First-principles data

Task: estimate the DFT-r2SCAN result for Sc3HfCu2(110) (P4mm) (6.7 Å thick layer) (remark: doubtful).
Answer: surface energy σ 1.38 J/m^2

Task: estimate the DFT-HSE06 result for Tl2ReCl2Br4(110) (C2/m) (23.0 Å thick layer) (remark: not the ground state).
Answer: surface energy σ 0.03 J/m^2

Task: estimate the DFT-r2SCAN result for Mg4La3(001) (I4/mmm) (16.5 Å thick layer).
Answer: surface energy σ 0.85 J/m^2

Task: estimate the DFT-r2SCAN result for CuTiGe(010) (Pnma) (3.8 Å thick layer).
Answer: surface energy σ 1.68 J/m^2

Task: estimate the DFT-r2SCAN result for the (001) surface of MgPd2Ag6 (C2/m) (12.0 Å film).
Answer: surface energy σ 1.15 J/m^2

Task: estimate the DFT-PBEsol result for LaAgPb(11-20) (P63mc) (7.3 Å thick layer).
Answer: surface energy σ 1.07 J/m^2

Task: estimate the TM result for FePdSb4(010) (P21/c) (6.4 Å thick layer) (remark: doubtful: it includes the strain energy of another functional's geometry).
Answer: surface energy σ 0.83 J/m^2

Q: What does DFT-PBEsol give for Sc3NiAu2(10-10) (P-3m1) (4.0 Å thick layer)?
A: The surface energy σ is 1.42 J/m^2.

Q: What does TM give for RhZn2Ga(0001) (P63/mmc) (4.0 Å thick layer) (remark: doubtful: it includes the strain energy of another functional's geometry)?
A: The surface energy σ is 1.49 J/m^2.

Task: estimate the DFT-HSE06 result for the (010) surface of Hf4O (Fdd2) (13.9 Å film) (remark: doubtful: it includes the strain energy of another functional's geometry).
Answer: surface energy σ 2.66 J/m^2

Task: estimate the DFT-PBEsol result for PbTe3(100) (P4/nmm) (13.4 Å thick layer) (remark: doubtful: the reference from which the result counts may be unsound).
Answer: surface energy σ 0.25 J/m^2

Task: estimate the PET-OMat-S (machine-learned potential) result for Ni6In2SnSb(11-20) (P-6m2) (6.2 Å thick layer).
Answer: surface energy σ 1.07 J/m^2

Q: What does MS-B86bl give for Sc3AuO6(100) (P-1) (12.7 Å thick layer) (remark: doubtful: it includes the strain energy of another functional's geometry)?
A: The surface energy σ is 1.25 J/m^2.

Q: What does r2SCAN+SOC give for La2AgCu(110) (P4/mmm) (5.2 Å thick layer)?
A: The surface energy σ is 0.84 J/m^2.

Task: estimate the DFT-PBEsol result for the (11-20) surface of Sc2GeTe (P63/mmc) (4.0 Å film).
Answer: surface energy σ 1.06 J/m^2

Task: estimate the DFT (LDA) result for the (110) surface of CrTaC2 (P4/mmm) (10.8 Å film) (remark: doubtful: it includes the strain energy of another functional's geometry).
Answer: surface energy σ 1.67 J/m^2

Q: What does DFT-PBEsol give for MoIr2(100) (Pnma) (7.1 Å thick layer)?
A: The surface energy σ is 3.31 J/m^2.

Q: What does WC give for the (010) surface of Ba3Ga2Ge2 (Immm) (10.0 Å film) (remark: doubtful: it includes the strain energy of another functional's geometry)?
A: The surface energy σ is 0.94 J/m^2.

Q: What does DFT-PBEsol give for Ba2Pt(11-20) (R-3m) (6.8 Å thick layer)?
A: The surface energy σ is 0.55 J/m^2.

Q: What does PBEsol+D3(BJ) give for the (11-20) surface of Cd3ZnS3Te (R3m) (4.1 Å film) (remark: doubtful: it includes the strain energy of another functional's geometry)?
A: The surface energy σ is 0.94 J/m^2.

Task: estimate the HSE12 result for ordered AlP0.5Sb0.5(110) (I-42d) (4.1 Å thick layer) (remark: doubtful: it includes the strain energy of another functional's geometry).
Answer: surface energy σ 0.62 J/m^2

Task: estimate the PET-MAD-S 1.6 (machine-learned potential) result for CsCNSe(010) (Pnma) (9.5 Å thick layer).
Answer: surface energy σ 0.12 J/m^2

Task: estimate the vdW-DF-cx result for ScPt2Si(010) (Cmcm) (9.8 Å thick layer) (remark: doubtful: it includes the strain energy of another functional's geometry).
Answer: surface energy σ 2.34 J/m^2

Q: What does SevenNet-0 (machine-learned potential) give for the (001) surface of MoNi2 (Cmcm) (8.3 Å film)?
A: The surface energy σ is 2.05 J/m^2.

Q: What does DFT-HSE06 give for Ru2CoNi(11-20) (R-3m) (5.2 Å thick layer) (remark: doubtful: it includes the strain energy of another functional's geometry)?
A: The surface energy σ is 2.39 J/m^2.

Task: estimate the r2SCAN+SOC result for GeSiC(110) (I41md) (7.1 Å thick layer) (remark: doubtful: it includes the strain energy of another functional's geometry).
Answer: surface energy σ 1.34 J/m^2

Task: estimate the PET-OMat-S (machine-learned potential) result for Al2BPAs2(11-20) (P3m1) (3.7 Å thick layer).
Answer: surface energy σ 0.27 J/m^2

Task: estimate the DFT-r2SCAN result for the (10-10) surface of HgBi2 (P-3m1) (3.9 Å film).
Answer: surface energy σ 0.32 J/m^2

Task: estimate the DFT-HSE06 result for the (110) surface of SrGaP (Pnma) (7.7 Å film) (remark: doubtful: it includes the strain energy of another functional's geometry).
Answer: surface energy σ 0.79 J/m^2

Q: What does PET-MAD-S 1.6 (machine-learned potential) give for Ta3W4(101) (I4/mmm) (9.5 Å thick layer)?
A: The surface energy σ is 3.57 J/m^2.

Q: What does DFT (LDA) give for Co2Cu5(11-20) (R-3m) (5.0 Å thick layer) (remark: doubtful: it includes the strain energy of another functional's geometry)?
A: The surface energy σ is 2.82 J/m^2.

Task: estimate the DFT-PBEsol result for Nb2RuCo3(10-10) (P63/mmc) (12.4 Å thick layer).
Answer: surface energy σ 2.88 J/m^2